Computed values

r2SCAN meta-GGA gives a Zn atom (neighbours O at 1.94, 1.99 and 2.02 Å; H at 1.65 Å; nearest metal Zn at 2.92 Å; 1.65 Å from the defect) at interstitial H (charge -1; as H on metal; nearest metals Zn at 1.7 Å, Zn at 1.7 Å, Ga at 3.3 Å, Zn at 3.5 Å and In at 3.7 Å) in a-InGaZnO4 at a low density of 5.53 g/cm³ (remark: such values missed their lab check; a learned potential made the glass; usually not the lowest form at this charge) a ⁶⁷Zn C_Q of -10.8 MHz and an electric field gradient asymmetry parameter of 0.61.